Simulation summary

- Ag2CO3 [P21/m]: r²SCAN (remark: doubtful) hole eff. mass (directional harmonic avg.) 1.140 m0
- SnPd2SrP [I4mm]: r²SCAN mean atomic volume 20.6 Å³ per atom
- Mn5Li7O12 [P2/m]: GGA-PBEsol net magnetic moment μ 0.50 Bohr magnetons per atom
- FeHfBa2O6 [Fm-3m]: PBEsol+SOC net magnetic moment μ 0.20 Bohr magnetons per atom